Calculated properties

Q: What does RPBE ΔSCF on r2SCAN+rVV10 geometries give for a C atom (bonded to 3 H and N; one of 6 alike) of intact adsorbed HfCp(NMe2)3 on adsorbate-free Rh (111) facet (surface coverage 1.01 nm⁻²) (remark: not checked against measurements; partly dissociated, with a bond stretched by over 18%)?
A: The ΔBE(C 1s) vs. C bonded to 3 H and N in HfCp(NMe2)3(g) (adsorbate-free surface work function added) is -0.27 eV.

Q: What does r²SCAN give for tetragonal MoSi2(110) ∥ Ru(0001) coincidence interface with P on an Mo site (1 solute per 1.24 nm², 7:19 surface unit cell match, twist angle 4.2°, Ru strain 1.6% and 1.3%) (remark: not checked against measurements; an idealized interface, with no sites tried inside the Ru; the conductor would break within itself first)?
A: The E_seg^FS, substitutional solute from bulk MoSi2 to the MoSi2 fracture surface (negative = bound) is -4.80 eV.

Q: What does HISS give for P vacancy near the pseudomorphic In0.5Ga0.5As/InP(001) interface (5.2-Å depth into InP relative to interface 1, bonded to 4 In atoms) (remark: one site in one model; shallow levels aren't counted)?
A: The preferred charge state in the p-type limit (Fermi level at the In0.5Ga0.5As VBM) is 1 e and the stable charge state for the Fermi level at the In0.5Ga0.5As conduction band minimum is -1 e.

Task: estimate the HSE06 on r2SCAN+rVV10 geometries result for polar orthorhombic (Pca21) ZrO2 with Mg on 6.25% of the cation sites and compensating vacancies on 3.12% of the O sites ((001) layer under equibiaxial strain of +2%, one Zr30Mg2O62 special quasi-random cell, domain-wall-free switching through Pbcm with oxygen displaced across the cation layers) (remark: not checked against measurements; includes an atom's hop to another site).
Answer: ferroelectric switching barrier 192.0 meV per formula unit